Computed values

## amorphous In-Ga oxide (In:Ga = 2:1), Ga atom (bonded to 4 O; 3.82 Å from the defect) at an O vacancy (charge +2; the missing O was bonded to 3 In; nearest metals In at 1.8 Å, In at 2.1 Å, In at 2.5 Å, In at 3.3 Å and Ga at 3.3 Å)
HSE06 on r2SCAN geometries results
remark: such values missed their lab check; a learned potential made the glass; includes a lasting rearrangement of the glass
⁷¹Ga quadrupole coupling C_Q (eQV_zz/h): 27.7 MHz

## amorphous In-Zn-O with In:Zn = 2:1, O atom (bonded to 3 In and 1 Zn at 2.10 to 2.20 Å), defect-free, quenched sample 3
HSE06 on r2SCAN geometries results
remark: such values missed their lab check; a learned potential made the glass
¹⁷O quadrupole coupling C_Q (eQV_zz/h): -2.80 MHz

## gaseous LaF2, name: lanthanum difluoride
G0W0@ωB97X-D3(BJ)//ωB97X-D3(BJ) results
remark: not checked against measurements
E_B of occupied level 1 (numbered from the HOMO, degenerate levels grouped): 5.9 eV
E_B of occupied level 2 (numbered from the HOMO, degenerate levels grouped): 13.3 eV
E_B of occupied level 3 (numbered from the HOMO, degenerate levels grouped): 13.6 eV
E_B of occupied level 4 (numbered from the HOMO, degenerate levels grouped): 14.0 eV
E_B of occupied level 5 (numbered from the HOMO, degenerate levels grouped): 25.9 eV
E_B of occupied level 6 (numbered from the HOMO, degenerate levels grouped): 26.4 eV

## [Ce(H₂PO₂)(H₂O)₇]²⁺ in aqueous solution, dodecahedral, doublet, ligand bound by 1 O; ligand, in any protonation state: hypophosphite
B3LYP-D4/C-PCM with no outer waters results
r(Ce–O_lig): 2.427 Å
shortest cerium–water bond length: 2.565 Å
longest Ce–O(aqua) distance: 2.630 Å

## MgO, boron replacing magnesium complexed with nitrogen replacing oxygen, charge +1, spin 1/2, about Cs symmetry, nucleus: Mg with 5 O at 1.99 to 2.18 Å, 1 N at 2.23 Å and 1 B at 2.46 Å, 2.23 Å from the atom with the most spin, mean of 2 alike
DD-PBE0 on HSE06 geometries results
remark: this charge is never the stable one
e²qQ/h for ²⁵Mg: 2.05 MHz
Voronoi atomic spin population ρ: 0.011 electrons

## a free-standing (-111) film of 6 cation layers cut from monoclinic (P21/c) ZrO2, bare, doped with 2 La for Zr and 1 O vacancy per 44 Å² cell, dopants in the second cation layer
r2SCAN+rVV10 results
remark: not checked against measurements; includes a move of the O vacancy to the surface
mean change on doping in the bond vectors of cation layer 1, counted from the face near the dopants: 0.80 Å
mean change on doping in the bond vectors of cation layer 2, counted from the face near the dopants: 0.64 Å
mean change on doping in the bond vectors of cation layer 3, counted from the face near the dopants: 0.18 Å
mean change on doping in the bond vectors of cation layer 4, counted from the face near the dopants: 0.07 Å
mean change on doping in the bond vectors of cation layer 5, counted from the face near the dopants: 0.04 Å
mean change on doping in the bond vectors of cation layer 6, counted from the face near the dopants: 0.03 Å

## tungsten vacancy on Si-terminated C11b WSi₂(101), ideal cut, lowest-energy termination
r2SCAN + transition-state theory with r2SCAN vibrations results
remark: this method missed its lab check on pure metals' adatoms; its lowest form is Si vacancy plus Si on W's site; a lower path may exist; a lower form of the defect may exist; may depend on the cell's size; may not be converged with the cell's size; uses lower magnetic states in which it wasn't relaxed; this ideal face wouldn't be stable in equilibrium
log10 of the defect diffusion coefficient in cm²/s at 300 °C perpendicular to [010]: -33.6
lg(δD) for surface mass transport, δD in cm³/s, T = 100 °C, across [010], stoichiometric crystal: -73.8
lg(δD) for surface mass transport, δD in cm³/s, T = 300 °C, across [010], stoichiometric crystal: -50.4
lg(δD) for surface mass transport, δD in cm³/s, T = 400 °C, across [010], stoichiometric crystal: -43.9

## gaseous GaF3(py), name: trifluoro(pyridine)gallium
G0W0@ωB97X-D3(BJ)//ωB97X-D3(BJ) results
remark: not checked against measurements
E_B of occupied level 20 (numbered from the HOMO, degenerate levels grouped): 31.0 eV
E_B of occupied level 21 (numbered from the HOMO, degenerate levels grouped): 34.9 eV

## the gas-phase abstraction SiH(N(CH3)2)3 + Br → SiH(N(CH2)(CH3))(N(CH3)2)2 + HBr
collision-limit rate theory on r2SCAN-D4//ωB97X-D3(BJ) results
remark: no saddle was found, and the real rate may be far lower
upper bound on log10(k_∞/cm³ molecule⁻¹ s⁻¹) at 100 °C: -9.5
upper bound on log10(k_∞/cm³ molecule⁻¹ s⁻¹) at 200 °C: -9.5
upper bound on log10(k_∞/cm³ molecule⁻¹ s⁻¹) at 300 °C: -9.4
upper bound on log10(k_∞/cm³ molecule⁻¹ s⁻¹) at 400 °C: -9.4

## amorphous Y₂Si₂O₇ network, reaction Y-O + NH3 → Y-NH2 + H-O of one molecule with one Y-O bond, at one 2.3 Å bond picked as typical, with the attacked Y bonded to 7 O, and the leaving O to 1 Si and 3 Y at angles of 98°, 105° and 129° to the bond
r2SCAN+rVV10 results
remark: this method missed its lab check on reaction energies; a learned potential made the glass; other bonds change too; the search is unsure in glasses with a metal; the attacked bond doesn't fully break
reaction energy relative to the gas-phase molecule and the pristine glass (negative = exothermic): 1.87 eV

## amorphous indium gallium zinc oxide with an atomic ratio of In:Ga:Zn = 10:1:1, O atom (bonded to 3 In at 2.04 to 2.23 Å), defect-free, quenched sample 7
r2SCAN meta-GGA results
remark: such values missed their lab check; a learned potential made the glass
¹⁷O quadrupole coupling C_Q (eQV_zz/h): 5.72 MHz
quadrupolar asymmetry parameter η_Q: 0.55

## fluorine substituting for oxygen in amorphous gallium zinc oxide with Ga:Zn = 1:1, at an O site originally bonded to Ga at 1.85 Å, Ga at 1.86 Å, Ga at 1.87 Å
DD-PBE0 results
remark: a learned potential made the glass; not checked against measurements; one site in one model
reaction energy for filling the oxygen vacancy with ½F₂ (charge state 0 → +1, Fermi level at the CBM, negative if favorable): -3.19 eV
reaction energy for filling the oxygen vacancy with ½F₂ (charge state +2 → +1, Fermi level at the CBM, negative if favorable): -6.08 eV

## monoclinic HfO₂(001) hydroxylated to 7.6 bridged OH groups/nm², O atom (bonded to H and C; donating an H bond to O) of intact adsorbed acetic acid, coverage 0.95 per nm²
r2SCAN ΔSCF on r2SCAN+rVV10 geometries results
remark: not checked against measurements; at best metastable, as a reacted form is lower
ΔE_B(O 1s) referenced to gas-phase AcOH (O bonded to H and C): -1.19 eV
initial-state contribution to the O 1s core-level shift relative to O bonded to H and C in gaseous AcOH: 0.43 eV
core-hole screening contribution to the O 1s binding-energy shift relative to O bonded to H and C in gaseous AcOH: -1.62 eV

## hydroxylated α-Al2O3(0001), with 15.3 bridging OH per nm², Si atom (in a molecule with no bond to the surface; bonded to 2 H and 2 N) of intact adsorbed SiH2(NHtBu)2, coverage 0.73 per nm²
r2SCAN+rVV10 results
d(Si–H): 1.49 Å
min. Si-N bond distance: 1.70 Å
distance from Si to its farthest bonded N neighbor: 1.74 Å
height along the surface normal, measured from the adsorbate-free slab's topmost heavy atom: 3.4 Å

## 4H-SiC, titanium replacing silicon complexed with nitrogen at an interstitial site, 4H polytype, charge +2, spin 1/2, on the quasi-cubic site of Si, about Cs symmetry, nucleus: C with 4 Si at 1.83 to 1.89 Å, 2.69 Å from the atom with the most spin, mean of 2 alike
HSE06 hybrid DFT results
smallest-magnitude principal value of the ¹³C hyperfine tensor: 8.24 MHz
intermediate-magnitude principal value of the ¹³C hyperfine tensor: 8.37 MHz
¹³C hyperfine tensor eigenvalue with the largest absolute value: 15.4 MHz
core polarisation term of the ¹³C isotropic HFCC: -1.95 MHz

## Pd2Si (P-62m), dissolved Ir, rich limits set by the pure elements or spontaneous vacancies, ignoring other compounds
r2SCAN meta-GGA results
remark: this method missed its lab check
equilibrium activation energy Q for diffusion via Pd vacancies in the Pd-rich limit, measured from its lowest-energy site: 2.89 eV
activation energy for Pd-vacancy-mediated diffusion at equilibrium under Si-rich conditions, referenced to the most stable site: 1.85 eV

## fcc Cu Σ27(115)[1-10] symmetric tilt grain boundary with a solute P atom, one solute atom per 1.00 nm²
r2SCAN meta-GGA results
remark: only its sign was checked against measurements
effect of solute on work of separation, per solute atom, Rice-Wang (positive = cohesion-enhancing, negative = embrittling), without solute rearrangement to other surface sites: -0.69 eV
change in work of separation per area, solute retained at the site exposed by cleavage: -0.11 J m-2

## 6.25 cat% Sr-doped polar orthorhombic HfO₂ (Pca21) with charge-compensating vacancies on 3.12% of the oxygen sites and dopants sequentially filling neighboring cation layers perpendicular to the c axis, stress-free, Hf30Sr2O62 cell, uniform polarization reversal with the polar and spacer layers swapping roles
HSE06 on r2SCAN+rVV10 geometries results
remark: not checked against measurements
polarization switching barrier: 88.3 meV per formula unit

## quartz (SiO₂) (P3₂21), aluminum replacing silicon complexed with lithium at an interstitial site, in its lowest form at each charge
HSEsol results
remark: the supercell may bias an open shell's anisotropy; not checked against measurements
sensitivity of the defect formation energy to biaxial tensile strain in the (001) plane, charge state +1, electron chemical potential at the VBM: -66 meV/%
rate of change of the formation energy with uniaxial-stress tensile strain along [100], q = +1, Fermi energy at the valence band edge, lowest value over orientations: -42 meV/%
max. dE_f/dε over orientations (uniaxial stress ∥ [100], tensile ε > 0, q = +1, E_F = E_VBM): -7 meV/%

## zinc-blende GaP (F-43m), Ni on Ga's site, net spin 3 μB at charge 0 and 2 μB at charge -1
HSE06 hybrid DFT results
remark: such values missed their lab check
reorganisation energy λ for q = 0, starting at the q = -1 equilibrium geometry: 0.17 eV
Huang–Rhys factor in charge state 0, starting from the geometry of charge state -1: 8.1
ħω_eff, charge state q = 0, along the 0/-1 configuration coordinate: 19 meV
reorganisation energy λ for q = -1, starting at the q = 0 equilibrium geometry: 0.18 eV
Huang–Rhys factor in charge state -1, starting from the geometry of charge state 0: 8.4
ħω_eff, charge state q = -1, along the 0/-1 configuration coordinate: 20 meV

## GaN, lithium replacing gallium complexed with manganese replacing gallium, in its lowest form at each charge
HSE06 hybrid DFT results
remark: not checked against measurements
lowest principal value of the force dipole tensor at defect charge q = -1, Fermi level at the top of the valence band (positive when it dilates the crystal): -1.4 eV
intermediate principal value of the elastic dipole tensor (positive = expansive) for charge state -1, Fermi level at the VBM: -0.2 eV
maximum eigenvalue of the elastic dipole tensor P_ij for q = -1 and E_F = E_VBM (positive = expansive): 3.7 eV

## cubic Y2O3 (Ia-3), Zn on Y's site, on the Y site with 6 O neighbours at a mean 2.28 Å, net spin 3 μB at charge +2 and 2 μB at charge +1, in a metastable form at charge +1
DD-r2SCAN results
remark: the same atoms are lower as another defect; the spin is unsure; such values missed their lab check
reorganisation energy λ for q = +2, starting at the q = +1 equilibrium geometry: 1.32 eV
Huang–Rhys factor in charge state +2, starting from the geometry of charge state +1: 48
ħω_eff, charge state q = +2, along the +2/+1 configuration coordinate: 23 meV
reorganisation energy λ for q = +1, starting at the q = +2 equilibrium geometry: 1.35 eV
Huang–Rhys factor in charge state +1, starting from the geometry of charge state +2: 48
ħω_eff, charge state q = +1, along the +2/+1 configuration coordinate: 24 meV

## cubic BN, iron replacing boron, charge -2, 3 unpaired electrons, no free-carrier scattering, 1e20 defects/cm³
HSE06 (partly with r2SCAN force constants) + T-matrix and Boltzmann transport results
remark: the same calculation in r2SCAN missed its lab check on dopants that give free carriers; the defect's scattering is probably a little low; leaves out scattering by the defect's spin or reorientation; from a small supercell, whose images affect the defect strongly
κ_L reduction at room temperature: 62 %
thermal resistivity increment ΔW (300 K): 1.8 m K/kW

## PtSSe/PtSe₂ heterobilayer (top/bottom) in AbC/BaC stacking, upper layer Se-Pt-S bottom to top, sites lettered from the bottom, anions in capitals, strained to a common lattice
optB86b-vdW results
remark: not checked against measurements
valence band maximum with respect to the top-surface vacuum level: -6.067 eV
conduction band edge E_c relative to the vacuum level on the upper side: -5.349 eV

## Ta2AlC (P63/mmc), N trapped at a vacancy of C, N next to 6 Ta
PBEsol on rescaled r2SCAN geometries results
remark: not checked against measurements
vacancy trapping energy of interstitial nitrogen neglecting zero-point energy (positive when trapping is favorable): 1.34 eV
N–vacancy binding energy (relative to interstitial N, positive for attraction, with r2SCAN ZPE correction): 1.35 eV

## F diffusion along the coherent interface of Ir(111) with Ru(0001), matched at 1:1 surface cells, rotated by 0°, Ru strained by 0.5% and 0.5%
r2SCAN meta-GGA results
remark: this method missed its lab check; an idealized interface
segregation energy from the Ir lattice interior, most stable bulk site as reference (negative = stable segregation): -0.42 eV

## GeO₂-covered Ge(001), Ge dangling bond (backed by two Ge and one O) with added F (charge 0; 0.1 Å into the Ge from the interface; nearest its centre are F at 0.9 Å, Ge at 0.9 Å and O at 2.1 Å) in a stack
PBEsol on HSE06 geometries results
remark: atoms' shifts narrowly missed their lab check; one small model of the interface
Ge 2p ΔBE due to the defect (initial state, single atom, r = 4.1 Å from the defect centre): -0.09 eV
Ge 2p ΔBE due to the defect (initial state, single atom, r = 4.4 Å from the defect centre): 0.03 eV
O 1s ΔBE due to the defect (initial state, single atom, r = 4.4 Å from the defect centre): -0.10 eV
Ge 2p ΔBE due to the defect (initial state, single atom, r = 4.6 Å from the defect centre): 0.04 eV
O 1s ΔBE due to the defect (initial state, single atom, r = 4.6 Å from the defect centre): -0.03 eV

## hydroxylated anatase TiO₂(001) surface (4.7 terminal OH/nm²), adsorbed product of the step O-TiBr3* + H2O → O-TiBr2(OH)* + HBr (earlier: TiBr4 binds at O-H and loses Br as HBr), coverage 0.78 per nm²
r2SCAN on r2SCAN+rVV10 geometries results
remark: the real surface's full reconstruction is left out; the product may have lower forms
E_vac(with adsorbate) − E_vac(without adsorbate): 0.13 eV

## exchange reaction TiHI₃(g) + BH₃(g) → TiH₂I₂(g) + BH₂I(g)
r2SCAN-D4//ωB97X-D3(BJ) results
remark: not checked against measurements
reaction enthalpy ΔH_r (298 K): 122.5 kJ/mol

## InGaZnO₄, recoiling O atom, layered, Ga/Zn-ordered structure, axes b < a < c, bonded to 1 Ga and 3 In, 182-atom cell at 0 K, kicked along [-1 0.76 0.51], 20° from pointing at a bonded neighbour, on a line that passes 0.8 Å from the In atom 2.1 Å ahead, one trajectory after a recoil of 29.7 eV
r2SCAN meta-GGA results
remark: not checked against measurements; may be off, as a trajectory didn't conserve energy well; may depend on the k-points and the cell's size
trajectory's peak potential energy above that of the defect-free crystal: 19.94 eV

## Al₂Sc (Fd-3m), free-standing 1.07 nm thick (100) film, 11 atomic layers, both faces Al-terminated, 300 K, current along the less conductive in-plane <110> axis, by projection on atomic spheres
r2SCAN meta-GGA results
relative contribution of atomic layer 1 from the top (aluminum) to the ballistic conductance: 6.9 %
relative contribution of atomic layer 2 from the top (scandium) to the ballistic conductance: 24.0 %
relative contribution of atomic layer 3 from the top (aluminum) to the ballistic conductance: 3.2 %
relative contribution of atomic layer 4 from the top (scandium) to the ballistic conductance: 14.6 %
relative contribution of atomic layer 5 from the top (aluminum) to the ballistic conductance: 3.3 %
relative contribution of atomic layer 6 from the top (scandium) to the ballistic conductance: 13.9 %

## V₂AlC (P6₃/mmc), Niᵢ diffusion
r2SCAN meta-GGA results
Ni magnetic moment at the saddle point: 0 μB
defect relaxation volume in the saddle-point configuration: 11.7 Å³
minimum Ni-Al distance at the transition state: 2.10 Å
minimum Ni-V distance at the transition state: 2.36 Å